Calculated properties

## reaction MoH2(EtCp)2* → MoH2(cyclo[C(CH2CH2)CHCHCHCH])(EtCp)* + H* on Mo(110) precovered with 9.1 O per nm², slab cell with a surface area of 1.75 nm²
optB88-vdW//rev-vdW-DF2 results
remark: the same calculation in rev-vdW-DF2 missed its lab check on clean surfaces' barriers
apparent activation barrier, referenced to the gas-phase reactant: -2.29 eV
transition-state energy relative to that on the clean surface, both referenced to the gas phase: 1.51 eV

## dissociation of adsorbed CH3CH2I into adsorbed CH3CHI and H on O-precovered Ru(0001) (9.8 O atoms per nm²), slab cell with a surface area of 1.02 nm²
r²SCAN+rVV10//rev-vdW-DF2 results
remark: the same calculation in rev-vdW-DF2 missed its lab check on clean surfaces' barriers; the layer rearranges into a higher form than its reference, and a lower one may exist; any barrier to entering the layer is left out
apparent activation barrier, referenced to the gas-phase reactant: -0.16 eV

## the reaction HCOOH* → HCOO* + H* on Rh(211) precovered with 1.7 (MeCp) per nm², 1.78 nm² cell
rev-vdW-DF2 results
remark: this method missed its lab check on clean surfaces' barriers; the layer has a lower arrangement that the search missed; any barrier to entering the layer is left out
apparent activation barrier, referenced to the gas-phase reactant: -0.77 eV

## the reaction NiCp2* → Ni(cyclo[CCHCHCHCH])(Cp)* + H* on Ni/Si-terminated NiSi(111) precovered with 5.2 CH3 per nm², 1.54 nm² cell
RPBE//rev-vdW-DF2 results
remark: the barrier may be too high, as the path starts above the reactants' lowest state; the layer rearranges into a higher form than its reference, and a lower one may exist
apparent activation barrier, referenced to the gas-phase reactant: 2.74 eV
transition-state energy relative to that on the clean surface, both referenced to the gas phase: 2.28 eV

## the reaction SiHCl3* → SiCl3* + H* on Si-terminated C54-TiSi2(111) precovered with 4.4 CH3CH(CH3)O per nm², 1.36 nm² cell
r²SCAN+rVV10//rev-vdW-DF2 results
remark: the same calculation in rev-vdW-DF2 missed its lab check on clean surfaces' barriers; the layer has a lower arrangement that the search missed; the barrier may be too high, as the path starts above the reactants' lowest state; the surface itself rearranges; counts from the reactant's rearranged layer; the top may be too high, as its layer is in a higher form than the reactant's; the search may have missed a lower arrangement of the layer; the barrier may be too low, as DFT didn't follow the whole path
apparent activation barrier, referenced to the gas-phase reactant: 1.49 eV

## *IrH(CO)4 → *Ir(CO)4 + *H on CO*-precovered Ir(111), 5.8 CO* nm⁻², slab cell with a surface area of 1.03 nm²
rev-vdW-DF2 results
remark: this method missed its lab check on clean surfaces' barriers; the layer rearranges into a higher form than its reference, and a lower one may exist; only an estimate, as no saddle converged
apparent activation barrier, referenced to the gas-phase reactant: -2.18 eV

## SiH3CH3_ad → CH3_ad + SiH3_ad on Cl-precovered NbSi2(10-12) (Si-term., 9.1 Cl_ad/nm²), slab cell with a surface area of 1.53 nm²
r²SCAN+rVV10//rev-vdW-DF2 results
remark: the same calculation in rev-vdW-DF2 missed its lab check on clean surfaces' barriers; the layer has a lower arrangement that the search missed; the surface itself rearranges; the layer rearranges into a lower form than its reference; the search may have missed a lower arrangement of the layer; may include a further rebuilding of the surface; only an estimate, as no saddle converged
apparent activation barrier, referenced to the gas-phase reactant: 1.08 eV

## splitting of surface-bound AlH(CH3)2 into adsorbed Al(CH3)2 and one hydrogen adatom on the aluminum-terminated (100) face of RuAl precovered with 22.3 ruthenium atoms per square nanometer, slab cell with a surface area of 1.07 nm²
RPBE//rev-vdW-DF2 results
remark: the layer has a lower arrangement that the search missed; the program warned about an electronic state; the layer is metastable; the top lies below the separated reactants or products
apparent activation barrier, referenced to the gas-phase reactant: -2.90 eV
transition-state energy relative to that on the clean surface, both referenced to the gas phase: -2.62 eV

## reaction Co(tmeda)Cl2* → CoCl2* + tmeda* on Si-terminated CoSi2(111) precovered with 16.1 Si per nm², 1.49 nm² cell, tmeda: tetramethylethylenediamine
optB88-vdW//rev-vdW-DF2 results
remark: the same calculation in rev-vdW-DF2 missed its lab check on clean surfaces' barriers; only an estimate, as no saddle converged; a reactant or product has no intact minimum
apparent activation barrier, referenced to the gas-phase reactant: -1.53 eV